- TiNbO4 in No. 115, P = 1.5 GPa: optB88-vdW density of states within about 0.2 eV of the Fermi level 0.712 states/eV per atom, spin polarisation near the Fermi level 84.25 %, largest spin moment on one atom 0.482 μB